Computed values

Formula; Space group; Functional; Energy of mixing from Cs2Ca2AsSb and Cs2Ca2PSb in the P4mm structure [meV/atom]
Cs4Ca4AsPSb2; I4mm; DFT-HSE06; -0.252